Computed values

[DSH] C4H12Br4FeP (F-43m, no. 216), +2% biaxial (001) strain at constant perpendicular cell length: largest single-site spin moment (m_max) = 4.367 μ_B